DFT results

BaSr₂Zn₂Ge₂ (R3̄m); r²SCAN+rVV10; ρλ along the worst axis: 81.6 ×10⁻¹⁶ Ω m²; degree of transport spin polarisation: -2 %